First-principles data

Compound & Symmetry & Case & Theory & Remark & Result \\
\hline
a-In-Ga-O (cation ratio In:Ga = 1:1) & - & O atom (bonded to 3 In and 1 Ga; 3.33 Å from the defect) at an O vacancy holding one H (charge -1; as H on metal; the missing O was bonded to 3 In and 1 Ga; nearest metals Ga at 1.7 Å, In at 1.8 Å, In at 2.5 Å, Ga at 3.6 Å and Ga at 3.7 Å) & DFT (r2SCAN) & not checked against measurements; a learned potential made the glass; metals trap two of the electrons, and in HSE06 such forms are almost never as stable as charge +1; without the cell's charged background, about 0.2 eV higher per unit of positive charge; with the core hole its sign may differ & initial-state oxygen 1s core-electron binding energy minus its mean value in the film without defects 0.59 eV; initial-state ΔBE(O 1s) vs. the same atom without the defect 0.11 eV \\
beta-gallium oxide & - & C(O)-v(O) pair, lowest formation energy configuration for each q & hybrid DFT (HSE06) & not checked against measurements & change in defect formation energy at -1.5% volumetric strain under hydrostatic deformation, charge state -2, Fermi level at the VBM 150 meV; change in defect formation energy at +1.5% volumetric strain under hydrostatic deformation, charge state -2, Fermi level at the VBM -162 meV; strain-induced shift in formation energy under -2% in-plane biaxial strain on (001), q = -2, EF = E_VBM 208 meV; strain-induced shift in formation energy under +2% in-plane biaxial strain on (001), q = -2, EF = E_VBM -454 meV; change in defect formation energy at -1% strain under uniaxial stress along [100], charge state -2, Fermi level at the VBM 104 meV; change in defect formation energy at +1% strain under uniaxial stress along [100], charge state -2, Fermi level at the VBM -112 meV \\
oxygen vacancy in 4:1:1 amorphous In-Ga-Zn oxide (In:Ga:Zn cation ratio) & - & Δμ = 0 relative to ½O2, EF = CBM, sample 4 with 174 atoms & HSE06 (relaxed in HSE06) & a learned potential made the glass; not checked against measurements; corrected for the glass's own relaxation & E_f + Em (lowest formation energy, long-range migration barrier), q = +2 2.60 eV \\
gas-phase dissociative ionization e⁻ + GeCl4(NMe3) → GeCl3(NMe3)⁺ + Cl + 2 e⁻ & - & - & ωB97M-V//ωB97X-D3(BJ) & not checked against measurements & Eth (thermochemical, 0 K) 9.13 eV \\
HCOO(ads) on Mo(111) & - & surface cell area 1.2 nm² & optB88-vdW//rev-vdW-DF2 & the surface itself rearranges & adsorbate formation energy, averaged over all adsorbates at 11.6/nm², with respect to H2O(g), CH4(g) and H2(g) 0.81 eV \\
tungsten & Im-3m & - & RPBE + transition-state theory with r²SCAN vibrations & the same calculation in r2SCAN missed its lab check on diffusion in compounds, but not in pure metals & diffusion activation energy Q of W for net transport, not tracer diffusion, at 300 °C 4.87 eV; log10 of the mass-transport (non-tracer) diffusion coefficient of W in cm²/s at 100 °C -67.1; log10 of the mass-transport (non-tracer) diffusion coefficient of W in cm²/s at 300 °C -44.1; log10 of the mass-transport (non-tracer) diffusion coefficient of W in cm²/s at 400 °C -37.7 \\
pristine Cu(111) & - & surface Cu atom (bonded to 9 Cu, and to C of the adsorbate; 0.1 Å above the adsorbate-free surface's top heavy atom; one of 3 alike) beside reacted ZnMe2 (split into CH3Zn (on Cu) and CH3 (on Cu)), surface concentration Γ = 1.14 nm⁻² & PBEsol ΔSCF on r²SCAN+rVV10 geometries & its lab check passed, but had no case like this; other products may be lower & Cu 2p3/2 core-level binding energy relative to EF (calibrated against one experimental peak) 932.65 eV; Cu 2p3/2 chemical shift referenced to the substrate's own Cu 2p3/2 line -0.16 eV \\
monoclinic hafnium oxide & P21/c & Sc(Hf)-H(i) pair, total spin moment of 1 μB in the -1 charge state and 0 μB in the -2 charge state & DD-r²SCAN & one charge is never the lowest (negative U); the pair isn't bound at some charges; one vibration describes it poorly; the carrier changes its orbital on the way; the host also self-traps holes; such barriers missed their lab check, and real ones can be far lower & classical barrier to hole trapping by the defect in charge state -2, from configuration-coordinate curves 1.30 eV; Marcus hole-capture barrier, q = -2 0.07 eV \\
an isolated pair of neutral Se and Bi atoms & - & lowest electronic state found & scalar-relativistic r²SCAN & - & energy of the next electron configuration found above the lowest at 0.9 Å separation 0.84 eV \\
intermediate in the gas-phase exchange of ligands between NbBr5 and AlCl3 to give NbBr4Cl and AlBrCl2 & - & S = 0, new bonds formed and old bonds not yet broken & ωB97X-D3(BJ) & - & interatomic distance R(Nb-Br) for the bond cleaved during the reaction 2.73 Å; Mayer bond order of the Nb–Br bond broken in the reaction 0.61; interatomic distance R(Al-Cl) for the bond cleaved during the reaction 2.22 Å; Mayer bond order of the Al–Cl bond broken in the reaction 0.74; Nb–Cl distance (bond formed in the reaction) 2.61 Å; Mayer bond order of the Nb–Cl bond formed in the reaction 0.58 \\
hydroxylated α-Al2O3(0001) (15.3 bridging OH/nm²) & - & band of the symmetric Si-C stretch of CH3 bonded to Si (mixed with the skeletal bend at Al bonded to six O; one mode per cell) at the reacting site after the step O-H* + SiMe3Cl → O-SiMe3* + HCl, cell area 1.4 nm² & DFT-PBEsol & not checked against measurements; the product may have lower forms; less sure, as it couples to atoms that were held & absolute IR intensity A per cell (E-field perpendicular to the surface) 30 km/mol \\
amorphous indium zinc oxide (In:Zn = 2:1 in atomic ratio) with interstitial oxygen & - & at a site where it rests at charge 0 as a peroxide ion, with O bonded to In at 2.21 Å, In at 2.27 Å, In at 2.27 Å, and O bonded to In at 2.09 Å, In at 2.36 Å, In at 2.64 Å & DFT (r2SCAN) & a learned potential made the glass; not checked against measurements, and a related check on crystals missed; one site in one model & transition level (0/2-) above Ev 0.28 eV \\
the gas-phase dissociative ionization e⁻ + LiH → Li⁺ + H + 2 e⁻ & - & - & r²SCAN-D4//ωB97X-D3(BJ) & not checked against measurements & Eth (thermochemical, 0 K) 7.67 eV \\
gaseous Ga(SMe)3 & - & name: tris(methanethiolato)gallium & B2GP-PLYP-D3(BJ)//ωB97X-D3(BJ) & not checked against measurements & IP_vert 8.90 eV; adiabatic ionization potential 8.58 eV; EA (adiabatic) 0.77 eV; anion vertical detachment energy 2.00 eV \\
a-In-Zn-O (cation ratio In:Zn = 1:1) & - & O atom (bonded to 2 In and 2 Zn at 1.99 to 2.24 Å), defect-free, melt-quenched sample 2 & HSE06 on r²SCAN geometries & such values missed their lab check; a learned potential made the glass & oxygen-17 quadrupolar coupling C_Q -1.66 MHz \\
Ti(CH3CH(CH2)O)(CH3CH(CH3)O) adsorbed on Si/Ti-terminated C54-TiSi2(131) (axes a < b < c) & - & - & rev-vdW-DF2 & - & d_max(C-O) within the adsorbate 1.46 Å \\